Calculated properties

hcp-Ru STGB (10-13)[1-210] with Ge solute, substituting for Ru 3.6 Å from the boundary plane, one solute atom per 0.67 nm² by r2SCAN meta-GGA (remark: this method missed its lab check) => E_seg vs. substitutional solute in bulk Ru (E_seg < 0: segregation favored) -0.01 eV